DFT (r2SCAN) run on β-silicon nitride, initial structure: P63 finished: energy relative to the P63/m structure = 0.00 meV/atom